According to PET-OMAD-S (machine-learned potential), In2GaBP4 [I-42m] has a formation energy per atom of -0.2 eV per atom.
At the r2SCAN+rVV10 level, HfPtS4 [P-3m1] shows a formation energy per atom of -1.2 eV per atom.
At the GGA-PBEsol level, C4H7I2NTe2 [Cc] shows a formation energy per atom of -0.1 eV per atom.
At the MACE-MPA-0+D3(BJ) (machine-learned potential) level, ZrPtS4 [P-1] shows a formation energy per atom of -1.0 eV per atom.
At the vdW-DF2 level, Ga2Al2AsSb3 [C2] shows a formation energy per atom of -0.3 eV per atom.
At the r²SCAN level, ThPb [Pm-3m] shows a formation energy per atom of -0.3 eV per atom.
According to TPSS, SnPtS4 [P-4m2] (remark: doubtful: it includes the strain energy of another functional's geometry) has a formation energy per atom of -0.4 eV per atom.
According to HSE, Mg2Zn2SSe2Te [Amm2] has a formation energy per atom of -1.0 eV per atom.
At the r²SCAN level, V2Mn3Al [Cmmm] (remark: doubtful) shows a formation energy per atom of -0.3 eV per atom.
According to r2SCAN+D3(BJ), C10H6Cl2AgI4N2 [P-1] has a formation energy per atom of 0.0 eV per atom.
At the rSCAN level, Ba2ZnN2 [I4/mmm] (remark: doubtful: it includes the strain energy of another functional's geometry) shows a formation energy per atom of -0.6 eV per atom.
According to HSE, GeSe [P63/mmc] (remark: doubtful: it includes the strain energy of another functional's geometry) has a formation energy per atom of -0.1 eV per atom. In experiments on GeSe (Pnma), the formation enthalpy is -50.3 kJ/mol (298.15 K).
According to GGA-PBEsol, CaAg2S2 [P-3m1] has a formation energy per atom of -0.9 eV per atom.
At the r²SCAN level, Ga4N2PAs [P3m1] (P3m1 configuration, 20% heteroatomic pairs) shows a formation energy per atom of -0.3 eV per atom.
At the SevenNet-l3i5 (machine-learned potential) level, ZrTiNbSb [I4/mmm] shows a formation energy per atom of -0.2 eV per atom.
At the r²SCAN level, Ag2InGaO4 [P-3m1] shows a formation energy per atom of -1.3 eV per atom.
According to GGA-PBEsol, SnZn3 [Pm-3m] has a formation energy per atom of 0.1 eV per atom.
At the rev-vdW-DF2 level, NbW2S3Se3 [P3m1] shows a formation energy per atom of -0.8 eV per atom.
At the AM05 level, La2PdNiBi2 [P-6m2] shows a formation energy per atom of -0.7 eV per atom.
According to r²SCAN, GaAl6NAs6 [Cm] has a formation energy per atom of -0.6 eV per atom.
According to GAM, Pt2Re2Se5Te3 [P3m1] (remark: doubtful: it includes the strain energy of another functional's geometry) has a formation energy per atom of 0.3 eV per atom.
According to mBEEF, Ca2CO4 [Pnma] (remark: doubtful: it includes the strain energy of another functional's geometry) has a formation energy per atom of -2.6 eV per atom.
At the r²SCAN level, Mn6AlGe [P-6m2] (remark: not the ground state) shows a formation energy per atom of -0.1 eV per atom.
At the PET-OMat-S (machine-learned potential) level, Hf3TiFe2 [Amm2] shows a formation energy per atom of -0.1 eV per atom.